orthorhombic Fe2MnSiGe (Pmm2) by r2SCAN meta-GGA => net magnetization 1.5 Bohr magnetons per atom